(010)-oriented Hg3ZnS4 surface (Cm), 8.1 Å thick film by hybrid DFT (HSE06) → specific surface energy 0.2 J/m²
FeCo4 (I4/m) by DFT (LDA) → net magnetic moment μ 1.9 Bohr magnetons per atom [measured: Fe0.2Co0.8 (alloy): saturation moment per atom 1.95 μB]
Pd5Te (C2/m) by DFT (PBEsol) → K0 166 GPa
Nb2Cr3Al (R-3m), neutral Nb-on-Al antisite, 24-atom cell, from the pure elements by r2SCAN-L (remark: doubtful: it includes the strain energy of another functional's geometry) → formation energy 1.7 eV
Y2Ni4GeSb3 (P-4m2), substitutional Sn impurity at the Sb site (SnSb) (4-fold site), 1 out of 12 by DFT (r2SCAN) → substitution energy 0.0 eV
alpha-quartz GeO2 (P3121), Ni substituting for Ge, 11.1% Ni by DFT (r2SCAN) → total spin magnetic moment of the cell 4 Bohr magnetons, max. atomic spin moment ms 2.096 Bohr magnetons
AgGa4Al3 (C2/m) by HSE12s → N(E) within ~0.2 eV of EF 0.382 states/eV per atom
CaCuO2 (Cmcm), neutral Cu-site vacancy (VCu), supercell of 32 atoms by PBEsol+DMFT → largest long-lived d-shell local moment in the paramagnetic state 0.468 Bohr magnetons, largest unscreened (instantaneous) d-shell local moment 0.892 Bohr magnetons
(10-10)-oriented Zr2V3Pt surface (P63/mmc), 13.2 Å thick film by MACE-MPA-0 (machine-learned potential) → specific surface energy 1.9 J/m²
Tl2SeCl2Br4 (I4/m) by DFT (LDA) (remark: doubtful) → directional harmonic mean hole mass ⟨1/mh*⟩⁻¹ 0.968 m_0
WSeTe (C2/m), two-dimensional structure, number of layers: 2 by rev-vdW-DF2 → work function Φ 4.8 eV
ZrAg2 (I4/mmm), Ta substituting for Zr, 1 in 9 by DFT (r2SCAN) → lattice constant a 3.520 Å, length of lattice vector c 9.027 Å, average nearest-neighbor distance at the 10-coordinate dopant site 2.930 Å, ΔV/V (per-atom volumes) -1.086 %
(100)-oriented Cu8GaAl2 surface (P-1), 7.1 Å thick film by DFT (PBEsol) → specific surface energy 1.8 J/m²
ScPd6Sb (P4/mmm), neutral Sb-on-Sc antisite, 32-atom cell by DFT (r2SCAN) → N(E) within ~0.4 eV of EF 0.404 states/eV per atom
ScVFe2 (P4/mmm) by PET-OMat-S (machine-learned potential) → elastic constant C44 59.76 GPa, ν_VRH 0.294, longitudinal sound velocity vl (polycrystalline) 6.242 km s⁻¹, transverse elastic wave velocity in the polycrystal 3.371 km s⁻¹, Debye temperature (elastic) 472.6 K
Nb2CN (Cmc21) by DFT (LDA) → calculated bandgap 0.0 eV